AlP (space group F-43m) doped with 7.6×10²⁰ cm⁻³ S occupying 3.12% of the P sublattice, periodic dopants in the neutral charge state, lattice vectors of the r2SCAN-relaxed undoped host, spin-orbit effects omitted
functional: TASK on r2SCAN geometries
remark: not checked against measurements
shift on doping of the lowest level into which the conduction band edge splits: -0.157 eV
spectral weight of the lowest level into which the conduction band edge splits: 33 %
shift on doping of the second-lowest level into which the conduction band edge splits: -0.034 eV
spectral weight of the second-lowest level into which the conduction band edge splits: 67 %

beta-Ga2O3, complex formed by a substitutional Be impurity at the Ga site and an O-site vacancy (Be_Ga–V_O), most stable geometry for each charge state
functional: HSE06
remark: not checked against measurements
change in formation energy at a hydrostatic volume change of -1.5% (charge +1, Fermi level at the valence band top): -86 meV
change in formation energy at a hydrostatic volume change of +1.5% (charge +1, Fermi level at the valence band top): 75 meV
change in formation energy at -2% biaxial strain in the (001) plane (charge +1, Fermi level at the valence band top): -357 meV
change in formation energy at +2% biaxial strain in the (001) plane (charge +1, Fermi level at the valence band top): 390 meV
change in formation energy at -1% strain under uniaxial stress along [100] (charge +1, Fermi level at the valence band top): -76 meV
change in formation energy at +1% strain under uniaxial stress along [100] (charge +1, Fermi level at the valence band top): 73 meV

reactant complex for gas-phase abstraction from W(CH3)6 by CH3 to give W(CH2)(CH3)5 and CH4, total electron spin 1/2
functional: PW6B95-D3(BJ)//ωB97X-D3(BJ)
remark: not checked against measurements
enthalpy at 298 K relative to the separated reactants: -1.6 kJ/mol

a single Pt adatom on bare Ge(100), with buckled dimers (p(2×2))
functional: rev-vdW-DF2
remark: the same calculation in r2SCAN+rVV10 missed its lab check on barriers; the adatom is metastable, as it's lower once it enters or rearranges the surface; it may sink or react before it hops
hopping diffusion barrier in the easiest direction: 0.422 eV
hopping diffusion barrier in the second easiest direction: 0.575 eV

amorphous In-Ga-Zn-O (In:Ga:Zn = 3:1:2), Zn atom (bonded to 4 O; 3.84 Å from the defect) at an O vacancy holding two H (charge 0; as two H on metals; the missing O was bonded to 2 In, 1 Ga and 1 Zn; nearest metals In at 2.0 Å, In at 2.2 Å, Ga at 2.3 Å, Zn at 2.8 Å and Ga at 3.3 Å)
functional: LAK on r2SCAN geometries
remark: such values missed their lab check; a learned potential made the glass; includes a lasting rearrangement of the glass
quadrupole coupling C_Q of ⁶⁷Zn: 38.7 MHz

the aqueous equilibrium [Sc(C6H4O2)(H2O)4]⁺ + C6H4O2²⁻ ⇌ [Sc(C6H4O2)2(H2O)2]⁻ + 2 H2O, ligand, in any protonation state: catecholate
functional: ωB97M-V/SMD//B3LYP-D4 with 12 explicit outer waters
remark: this method missed its lab check; the method's mean absolute error on like measurements is 2.5 log units
log10 of the binding constant at 25 °C: 15.7
standard Gibbs energy of reaction at 25 °C: -89.9 kJ/mol

the reaction MoCl5* → MoCl4* + Cl* on Mo(321) precovered with 7.2 CH3 per nm², 1.11 nm² cell
functional: RPBE//rev-vdW-DF2
remark: the layer rearranges into a higher form than its reference, and a lower one may exist; the search may have missed a lower arrangement of the layer; the reactant is unbound in this method, so this means little
activation barrier from the adsorbed reactant: 0.25 eV

Ti2CN [I41/amd], Ta migration by the vacancy mechanism, an ordered alloy, on Ti's site, paired with a vacancy of Ti
functional: r2SCAN
remark: this method missed its lab check
activation energy of diffusion at a fixed vacancy concentration: 4.67 eV

single-layer ZrS2 stacked on polar single-layer CuGaP2Se6, commensurate √3×√3/1×1 stack, 30° relative rotation, matching strain applied to the polar layer, its dipole moment directed towards ZrS2, which faces its copper side
functional: optB86b-vdW
remark: not checked against measurements
valence band offset (ZrS2's edge minus the polar layer's): -0.887 eV
valence band edge of ZrS2 relative to the vacuum below the polar layer: -6.686 eV
conduction band offset (ZrS2's edge minus the polar layer's): -0.673 eV
conduction band edge of ZrS2 relative to the vacuum below the polar layer: -5.563 eV

the gas-phase dissociation Ti(allyl)Cl3 → TiCl3 + allyl
functional: CCSD(T)//ωB97X-D3(BJ)
remark: not checked against measurements; some of this molecule's thresholds have a large triples correction
bond dissociation energy at 0 K: 2.03 eV

AlH3(N(CH3)3) adsorbed on Al-terminated θ-CuAl2(001) precovered with 3.3 (Cp) per nm², 1.83 nm² cell
functional: optB88-vdW//rev-vdW-DF2
remark: the same calculation in rev-vdW-DF2 missed its lab check on clean surfaces; the surface itself rearranges; an adsorbed state may be short-lived; the search may have missed a lower arrangement of the layer; the clean surface's cell may differ in width
change in adsorption energy from the clean surface (positive if weaker): 0.63 eV

dissociation of adsorbed Rh(cod)(Cp) into adsorbed Rh(cyclo[CCHCHCHCH])(cod) and adsorbed H on Rh(100), cod: 1,5-cyclooctadiene
functional: rev-vdW-DF2
remark: this method puts whole depositions too far uphill; an adsorbate's ring lies on the surface, and has nearly left its metal
reaction energy (each species adsorbed separately): -2.26 eV

added Na atom in a-Ru70Ta30, starting positions at the largest voids, after relaxation, mean over sites
functional: RPBE on r2SCAN geometries
remark: not checked against measurements; a learned potential made the glass; some hops end in hardly any well; a lower path may be missing
solution energy at the easiest hop's saddle (against bulk Na): 4.38 eV

amorphous Ga-Zn oxide (Ga:Zn = 2:1), O atom (bonded to 3 Ga; 2.99 Å from the defect) at an O vacancy (charge 0; the missing O was bonded to 3 Ga; nearest metals Ga at 1.4 Å, Ga at 1.5 Å, Ga at 2.8 Å, Ga at 3.4 Å and Ga at 3.6 Å)
functional: r2SCAN
remark: such values missed their lab check; a learned potential made the glass; includes a lasting rearrangement of the glass
quadrupole coupling C_Q of ¹⁷O: 6.56 MHz
field-gradient asymmetry η: 0.31

monoclinic HfO2 [P21/c, no. 14], complex formed by a substitutional Ti impurity at the Hf site and H in an interstitial position (Ti_Hf–H_i), net spin moment: 0 μB for charge -1, 1 μB for charge -2, metastable defect configuration for charge -1
functional: HISS
remark: one charge is never the lowest (negative U); the pair isn't bound at some charges; such values missed their lab check
vertical emission energy if radiative (electron capture at charge -1): 1.28 eV
vertical photoionization energy (electron release from charge -2): 3.63 eV

(0001)-oriented fluorinated α-Al2O3 with 5.1 terminal F per nm² and 5.1 bridging F per nm², recoil ejection of AlF2 from the surface, single trajectory, E_recoil = 14.82 eV, AlF2 with its bridging ligands kicked collectively along the outward normal, 2 Al–O + 2 F–Al bonds to the surface, Al depth 1.61 Å below the top atom, cell area 1.37 nm², 0 K
functional: r2SCAN molecular dynamics
greatest force pulling the AlF2 back: 6.79 eV/Å
rise of the AlF2 at the greatest force: 0.780 Å
angle of its flight from the normal (as the AlF2 comes clear): 21 degrees
kinetic energy of its lateral motion (as the AlF2 comes clear): 0.26 eV
kinetic energy of its rotation and vibration (as the AlF2 comes clear): 1.02 eV
kinetic energy of the slab (as the AlF2 comes clear): 1.00 eV

protolytic elimination of HCl from WH2Cl3 + H2 to form WH3Cl2 in the gas phase
functional: CCSD(T)//ωB97X-D3(BJ)
remark: the same calculation in ωB97M-V missed its lab check on transition metals' reaction enthalpies; a structure keeps a stray imaginary mode; strong spin-orbit coupling is left out
reaction enthalpy at 298 K: 92.6 kJ/mol

GaAs, complex formed by As on the Ga site and a Ga-site vacancy (As_Ga–V_Ga), total magnetization (μB): 1 for q = 0, 0 for q = -1
functional: HSE06
remark: such values missed their lab check
effective phonon energy (charge 0, along the 0/-1 configuration coordinate): 11 meV
relaxation energy (charge -1, from the geometry of charge 0): 0.22 eV
Huang Rhys factor (charge -1, from the geometry of charge 0): 16
effective phonon energy (charge -1, along the 0/-1 configuration coordinate): 14 meV
emission width at 0 K (electron capture at charge 0): 0.15 eV

antipolar o-Hf0.5Zr0.5O2 (100) film (Pbca, freestanding, 6 cation layers thick), indices based on a 10.0 × 5.2 × 5.1 Å unit cell, layered Hf/Zr ordering, 3 adsorbed H2O per face, 27 Å² surface cell
functional: r2SCAN+rVV10
remark: not checked against measurements
mean bond length in cation layer 1 (counted from the surface, mean of both faces): 2.134 Å
mean bond length in cation layer 2 (counted from the surface, mean of both faces): 2.141 Å
mean bond length in cation layer 3 (counted from the surface, mean of both faces): 2.141 Å

monoclinic ZrO2 [P21/c], F on O's site next to Sc on Zr's site, charge +1, spin 1/2, on the O site with 3 Zr at a mean 2.09 Å, about C1 symmetry, nucleus: Zr with 7 O at 2.05 to 2.24 Å, 2.19 Å from the atom with the most spin
functional: PBEsol on HSE06 geometries
remark: the isotropic part is numerically unsure by about 3 MHz; the isotropic part lacks core polarization
isotropic ⁹¹Zr hyperfine coupling a: 7.24 MHz

hexagonal La2O3 [P-3m1, no. 164], complex formed by a substitutional Al impurity at the La site and a substitutional N impurity at the O site (Al_La–N_O), charge -1, at a 4-fold site of O, C1 but nearly Cs symmetry, local vibrational mode: the 2nd highest of 4, mainly a stretch of O-Al
functional: r2SCAN
remark: its lab check passed, but had no case like this
harmonic wavenumber: 632 cm-1
harmonic wavenumber (¹⁸O in place of ¹⁶O at an O 1.82 Å from the defect's Al): 613 cm-1

MoC [P-6m2], Ni migration by the vacancy mechanism, on C's site, paired with a vacancy of C
functional: r2SCAN
remark: not checked against measurements
solute-vacancy binding energy (positive if they attract): 0.25 eV

ZrF4 in the amorphous phase, reaction Zr(CH3)3* + F* + Al(CH3)3(g) → Zr(CH3)4* + AlF(CH3)2(g) at a top Zr atom (originally bonded to 6 F), 1.39 nm² surface cell
functional: rev-vdW-DF2//r2SCAN+rVV10
remark: not checked against measurements; one site of one small amorphous model
reaction energy of the ligand's uptake: 1.40 eV

amorphous In-Ga-Zn-O (In:Ga:Zn = 3:1:1), Zn atom (with a share of the trapped electrons; neighbours O at 1.91, 1.97 and 2.05 Å; nearest metal In at 2.52 Å; 4.36 Å from the defect) at interstitial H (charge -1; as a hydroxyl; nearest metals In at 2.4 Å, In at 2.7 Å, In at 2.7 Å, In at 3.0 Å and Ga at 3.2 Å)
functional: LAK ΔSCF on r2SCAN geometries
remark: not checked against measurements; a learned potential made the glass; the structure isn't a minimum in HSE06; it may ionize in a larger cell; metals trap two of the electrons, and in HSE06 such forms are almost never as stable as charge +1; without the cell's charged background, about 0.2 eV higher per unit of positive charge
core-level Zn 2p binding-energy shift (relative to its element's mean in the defect-free film): -0.45 eV